Calculated properties

Ir₂AlSi (iridium aluminum silicide) (Fm-3m) / DFT-PBEsol / E_f -0.58 eV per atom
B₇NSb₆ (I-4m2) / DFT (LDA) (remark: doubtful: it includes the strain energy of another functional's geometry) / E_f 0.55 eV per atom
Na₂Al₂Po₃Te (Fmm2) / DFT-HSE06 / E_f -0.66 eV per atom
Ba₂AuAs (barium gold arsenide) (R-3m) / DFT-HSE06 (remark: doubtful: it includes the strain energy of another functional's geometry) / E_f -1.02 eV per atom
Zn₃SeC₃ (P-6m2) / SevenNet-l3i5 (machine-learned potential) / E_f 0.50 eV per atom
Mg₅CdTe₆ (magnesium cadmium telluride) (Pm) / MACE-MPA-0 (machine-learned potential) / E_f -0.83 eV per atom
CsY2TlTe4 (P-6m2) / MACE-MPA-0 (machine-learned potential) / E_f -1.26 eV per atom
Sr2NiCu (R3m) / DFT (LDA) (remark: doubtful: it includes the strain energy of another functional's geometry) / E_f -0.04 eV per atom
ordered GeS₀.₄Se₀.₂Te₀.₄ (C2/m) / DFT-r2SCAN / E_f -0.05 eV per atom
AgAl₂O₃Br (Cm) / r2SCAN+D3(BJ) (remark: doubtful: it includes the strain energy of another functional's geometry) / E_f -2.27 eV per atom
Gd3RbNa2S6 (C2/m) / SevenNet-l3i5 (machine-learned potential) / E_f -1.83 eV per atom
GaAlAsSb (P3m1) / mBEEF / E_f -0.36 eV per atom
Sr2ZnNBi (P21/m) / optB88-vdW (remark: doubtful: it includes the strain energy of another functional's geometry) / E_f -0.93 eV per atom
YAgS2 (C2/m) / DFT-r2SCAN / E_f -1.59 eV per atom
Sr₈CoIrAu₂ intermetallic (I4/mmm) / DFT (LDA) (remark: doubtful: it includes the strain energy of another functional's geometry) / E_f -0.21 eV per atom
ordered In₀.₅Al₀.₅As₀.₅Sb₀.₅ (R3m) / DFT-r2SCAN / E_f -0.31 eV per atom
Ti₄Se₅ (titanium selenide) (I4/m) / MACE-MPA-0 (machine-learned potential) / E_f -1.05 eV per atom
TlCd2BO3BrCl (R3) / MACE-MPA-0 (machine-learned potential) / E_f -1.57 eV per atom
ordered MgAgGaSe₁.₅S₁.₅ (P1) / PET-OMat-S (machine-learned potential) / E_f -0.74 eV per atom
hafnium nickel tin (P6₃/mmc) / DFT-HSE06 (remark: doubtful: it includes the strain energy of another functional's geometry) / E_f -0.45 eV per atom
Ti₂ZnAl intermetallic (I4/mmm) / mBEEF / E_f -0.34 eV per atom
In5Al2P4As3 (R3m) / MS2 (remark: doubtful: it includes the strain energy of another functional's geometry) / E_f -0.32 eV per atom
Sn₃C₅ (tin carbide) (P-43m) / MS1 / E_f 1.25 eV per atom
HfNbMn₂ intermetallic (P4/mmm) / BEEF-vdW / E_f -0.18 eV per atom
Mo₂Sn₃Sb (molybdenum tin antimonide) (Fmm2) / PBEsol+SOC (remark: doubtful: it includes the strain energy of another functional's geometry) / E_f -0.06 eV per atom
TiNbTaC₃ (titanium niobium tantalum carbide) (Imm2) / DFT (LDA) (remark: doubtful: it includes the strain energy of another functional's geometry) / E_f -0.79 eV per atom
Sn₃CSi₂ (Imm2) / optB88-vdW / E_f 0.43 eV per atom
CsAgC₂ (cesium silver carbide) (P4₂/mmc) / r2SCAN+D3(BJ) / E_f 0.31 eV per atom
HfZr2Pd (P4/mmm) / DFT-HSE06 / E_f -0.38 eV per atom
ordered InI₀.₅Br₀.₅ (P-1) / PET-OMat-S+D3(BJ) (machine-learned potential) / E_f -0.65 eV per atom
Mg₄CdZnO₆ (magnesium cadmium zinc oxide) (P-3m1) / SevenNet-0+D3(BJ) (machine-learned potential) / E_f -2.31 eV per atom
NaLaHf₂O₆ (sodium lanthanum hafnium oxide) (R3) / SevenNet-l3i5 (machine-learned potential) / E_f -3.28 eV per atom